Calculated properties

formula; symmetry; system; functional; remark; activation energy of diffusion with equilibrium vacancies (Ta-rich) [eV]; activation energy of diffusion with equilibrium vacancies (N-rich) [eV]
tantalum nitride; P-6m2, No. 187; Sc diffusion via vacancies, at a Ta lattice site with a paired Ta vacancy, rich limits bounded by the pure elements or by spontaneously forming vacancies, no competing compounds included; r2SCAN; "this method missed its lab check; diffusion in real samples may be far faster"; 6.96; 4.30